Crystal & Symmetry & Theory & Mean distance from the Ta site to its 11 nearest neighbours [Å] \\
\hline
TaAs₂ (tantalum diarsenide) & C2/m, #12 & DFT-r2SCAN & 2.862 \\